sudovikovite (PtSe2); DFT-LDA; lowest optical-branch frequency at the BZ center (negative for an imaginary mode): 162.7 cm⁻¹